Computed values

Ba2ZnGe2OSe2S4 [P-421m, No. 113] | DFT-r2SCAN | density ρ 4.19 g/cc | decomposition energy ΔEd (compound minus competing phases) 15 meV per atom | energy of cohesion 4.17 eV atom⁻¹
CaSc2O4 [Fd-3m, No. 227] | DFT-r2SCAN | density ρ 3.46 g/cc | decomposition energy ΔEd (compound minus competing phases) 25 meV per atom | energy of cohesion 6.74 eV atom⁻¹; vs measured: CaSc2O4 (Pnma): density 3.89 g/cm³
D022 TaNi3 [I4/mmm] | DFT-r2SCAN | density ρ 12.35 g/cc | energy of cohesion 5.82 eV atom⁻¹ | DOS at the Fermi level 0.36 per eV per atom
LaRh2As2 [P4/nmm, No. 129] | r2SCAN+rVV10 | density ρ 8.91 g/cc | decomposition energy ΔEd (compound minus competing phases) -17 meV per atom | energy of cohesion 5.48 eV atom⁻¹ | DOS at the Fermi level 0.52 per eV per atom
BaAu [Pm-3m, No. 221] | DFT-PBE | density ρ 8.55 g/cc | decomposition energy ΔEd (compound minus competing phases) 33 meV per atom | energy of cohesion 3.18 eV atom⁻¹ | DOS at the Fermi level 0.86 per eV per atom
IrBe [Pm-3m] | DFT-r2SCAN | density ρ 15.48 g/cc | decomposition energy ΔEd (compound minus competing phases) -121 meV per atom | energy of cohesion 6.04 eV atom⁻¹ | DOS at the Fermi level 0.57 per eV per atom
Ca3Sc2Si3O12 [Ia-3d, No. 230] | r2SCAN+rVV10 | density ρ 3.55 g/cc | decomposition energy ΔEd (compound minus competing phases) -55 meV per atom | energy of cohesion 6.71 eV atom⁻¹
chalcopyrite CuAlSe2 [I-42d, No. 122] | r2SCAN+rVV10 | density ρ 4.83 g/cc | decomposition energy ΔEd (compound minus competing phases) -35 meV per atom | energy of cohesion 4.06 eV atom⁻¹; vs measured: density 4.7 g/cm³ (chalcopyrite)
Cs2Li3GaO4 [Ibam, No. 72] | DFT-r2SCAN | density ρ 4.69 g/cc | decomposition energy ΔEd (compound minus competing phases) -26 meV per atom | energy of cohesion 3.95 eV atom⁻¹
CsY2Te3 [P-3m1] | DFT-PBE | density ρ 5.33 g/cc | decomposition energy ΔEd (compound minus competing phases) 10 meV per atom | energy of cohesion 4.11 eV atom⁻¹ | DOS at the Fermi level 0.31 per eV per atom
KPdAs [P4/nmm, No. 129] | r2SCAN+rVV10 | density ρ 5.11 g/cc | decomposition energy ΔEd (compound minus competing phases) 70 meV per atom | energy of cohesion 3.27 eV atom⁻¹ | DOS at the Fermi level 0.71 per eV per atom
Hg2CdZnS4 [Pmm2, No. 25] | r2SCAN+rVV10 | density ρ 6.18 g/cc | energy of cohesion 2.62 eV atom⁻¹
LaYCu4 [P6/mmm, No. 191] | DFT-r2SCAN | density ρ 6.88 g/cc | decomposition energy ΔEd (compound minus competing phases) 4 meV per atom | energy of cohesion 4.15 eV atom⁻¹ | DOS at the Fermi level 0.54 per eV per atom
Ba3SbO [Pm-3m] | r2SCAN+rVV10 | density ρ 5.90 g/cc | decomposition energy ΔEd (compound minus competing phases) 27 meV per atom | energy of cohesion 4.27 eV atom⁻¹ | DOS at the Fermi level 0.52 per eV per atom
Ra7Ba25O32 [Pm-3m, No. 221] | DFT-r2SCAN | density ρ 6.57 g/cc | decomposition energy ΔEd (compound minus competing phases) 7 meV per atom | energy of cohesion 5.08 eV atom⁻¹
Tl3PO4 [Imm2, No. 44] | DFT-r2SCAN | density ρ 8.00 g/cc | energy of cohesion 4.26 eV atom⁻¹
La2TeI2 [R-3m, No. 166] | vdW-DF-cx | density ρ 5.82 g/cc | decomposition energy ΔEd (compound minus competing phases) 11 meV per atom | DOS at the Fermi level 0.54 per eV per atom
Th5Sn3 [P63/mcm, No. 193] | DFT-PBE | density ρ 10.10 g/cc | decomposition energy ΔEd (compound minus competing phases) 14 meV per atom | energy of cohesion 5.60 eV atom⁻¹ | DOS at the Fermi level 0.63 per eV per atom
Y2Ru5B4 [Fmmm, No. 69] | DFT-r2SCAN | density ρ 8.04 g/cc | decomposition energy ΔEd (compound minus competing phases) 24 meV per atom | energy of cohesion 6.40 eV atom⁻¹ | DOS at the Fermi level 0.61 per eV per atom
CuThNSe [P4/nmm, No. 129] | r2SCAN+rVV10 | density ρ 9.06 g/cc | decomposition energy ΔEd (compound minus competing phases) -21 meV per atom | energy of cohesion 5.97 eV atom⁻¹
Pr4O4Se3 [Amm2] | DFT-HSE06 | density ρ 6.35 g/cc | decomposition energy ΔEd (compound minus competing phases) -21 meV per atom; vs measured: Pr4O4Se3 (phase not stated): density 6.48 g/cm³ (X-ray density)
Er5Pt3 [P63/mcm] | DFT-r2SCAN | density ρ 12.98 g/cc | decomposition energy ΔEd (compound minus competing phases) 32 meV per atom | DOS at the Fermi level 0.81 per eV per atom
Ti4(CN2)N4 [Immm, No. 71] | DFT-r2SCAN | density ρ 3.83 g/cc | decomposition energy ΔEd (compound minus competing phases) 72 meV per atom | energy of cohesion 6.35 eV atom⁻¹ | DOS at the Fermi level 0.33 per eV per atom
SrSnS2 [P21/c, No. 14] | r2SCAN+rVV10 | density ρ 4.33 g/cc | decomposition energy ΔEd (compound minus competing phases) 34 meV per atom | energy of cohesion 4.37 eV atom⁻¹
HfPS [P4/nmm, No. 129] | DFT-r2SCAN | density ρ 8.04 g/cc | energy of cohesion 5.53 eV atom⁻¹ | DOS at the Fermi level 0.268 per eV per atom
Ca3PdSi [C2/m, No. 12] | DFT-r2SCAN | density ρ 3.12 g/cc | decomposition energy ΔEd (compound minus competing phases) 90 meV per atom | energy of cohesion 3.53 eV atom⁻¹ | DOS at the Fermi level 0.51 per eV per atom
TbCoGe3 [I4mm, No. 107] | DFT-r2SCAN | density ρ 8.28 g/cc | decomposition energy ΔEd (compound minus competing phases) 27 meV per atom | DOS at the Fermi level 0.29 per eV per atom
Heusler ScPt2In | DFT-r2SCAN | density ρ 13.01 g/cc | decomposition energy ΔEd (compound minus competing phases) 12 meV per atom | energy of cohesion 5.46 eV atom⁻¹ | DOS at the Fermi level 0.43 per eV per atom
SrTaAsS [P63mc, No. 186] | DFT-r2SCAN | density ρ 7.42 g/cc | decomposition energy ΔEd (compound minus competing phases) 415 meV per atom | energy of cohesion 5.03 eV atom⁻¹
LiTiO(PO4) [P-1] | DFT-r2SCAN | density ρ 3.18 g/cc | decomposition energy ΔEd (compound minus competing phases) 14 meV per atom | energy of cohesion 5.81 eV atom⁻¹
NaBaMgAg [P4/nmm, No. 129] | DFT-r2SCAN | density ρ 3.60 g/cc | energy of cohesion 2.08 eV atom⁻¹ | DOS at the Fermi level 0.485 per eV per atom
SrTh3Au2 [P4/mmm, No. 123] | DFT-r2SCAN | density ρ 11.27 g/cc | decomposition energy ΔEd (compound minus competing phases) 0 meV per atom | energy of cohesion 4.91 eV atom⁻¹ | DOS at the Fermi level 0.74 per eV per atom